Calculated properties

Calculations on tetragonal LuScO2Cl2 (space group P4mm) with PBE+D3(BJ) (remark: doubtful: the cell is unstable against strain in DFT) yield an elastic constant C11 of 181.6 GPa, an elastic constant C12 of 53.40 GPa, an elastic constant C13 of 34.20 GPa, an elastic constant C33 of 19.91 GPa and an elastic constant C44 of -21.96 GPa.

Calculations on GaAlN2 (space group P3m1) (-3% biaxial strain in the (0001) plane) with HSE06@PBE yield a calculated band gap of 4.33 eV.

Calculations on trigonal Ga2AlN3 (space group P3m1) with WC yield a mean electron effective mass of 0.19 electron masses.

With mBJ, we obtain for orthorhombic Sc2InAlN4 (space group Pmmm) a calculated band gap of 1.85 eV.